Calculations on a surface O atom (bonded to O and 3 Hf; 2.2 Å below the adsorbate-free surface's top heavy atom) beside reacted F2 (split into 2 × F (on Hf)) on pristine (1̄11) facet of m-HfO₂ (adsorbate coverage of 0.76 per nm²) with r2SCAN+rVV10 (remark: other products may be lower) yield an O-O bond distance of 1.47 Å, a minimum O–Hf bond length of 2.19 Å and a longest O–Hf bond length of 2.31 Å.
Calculations on hydrolysis of the Ge–Sn bond in the GeSn cluster model GeH₂(OH)-SnH₃ by H2O in aqueous solution (3 additional explicit water molecules, pure water, direct pathway without an adduct) with PBE0-D3(BJ)/SMD//B3LYP-D4 (remark: this method missed its lab check) yield a Gibbs energy change ΔG for forming the prereaction complex from the separated reactants at 25 °C of 10.9 kJ mol⁻¹, a free energy of activation for step 1 (Ge-Sn bond rupture with Ge-O bond formation) relative to the separate reactants at 25 °C of 115.6 kJ mol⁻¹, a relative Gibbs energy ΔG of the intermediate (bond cleaved, incoming group bound to the central atom, 25 °C, separated reactants as zero) of 103.0 kJ mol⁻¹, a Gibbs energy ΔG of transition state 2 (transfer of hydrogen) relative to the infinitely separated reactants at 25 °C of 110.9 kJ mol⁻¹ and a free energy of the product complex with respect to the isolated reactants at 25 °C of 33.4 kJ mol⁻¹.
With rev-vdW-DF2, we obtain for an ordered monolayer of the thiol C12H26S (R-SH → RS* + H*, R = dodecyl, H* on a surface anion) on uncoated AlN(101̄0) substrate (molecules packed at 3.24 per nm², 1 to a cell) (remark: this kind of calculation missed its lab check; such tilts were far too large) a chain tilt angle from the surface normal of 52 deg.
With transition-state theory on r2SCAN+rVV10, we obtain for the reaction Mo(NMe2)4 → Mo(NMe2)3* + NMe2* (Mo(NMe2)4 = tetrakis(dimethylamido)molybdenum) at a full inhibitor layer of (dimethylamino)trimethylsilane (bound by SiMe3(NMe2) → SiC5H14N* + ½ H2; 2.0 per nm²), less one molecule per cell, on bare Mo(110) (1.54 nm² cell, gas at 10 Pa) (remark: not checked against measurements; with estimated vibrations) an Arrhenius activation energy for reaction from the adsorbed state (250 °C) of 0.17 eV, a log10 of the pre-exponential factor for the reaction from the adsorbed state in s⁻¹ at 250 °C of 13.1, a log10 of the first-order rate constant for reaction of the adsorbed species, in s⁻¹, at 250 °C of 11.4, a log10 of the reverse rate constant in s⁻¹ at 250 °C of 6.0 and a base-10 logarithm of the reactive sticking coefficient, 250 °C of 0.0.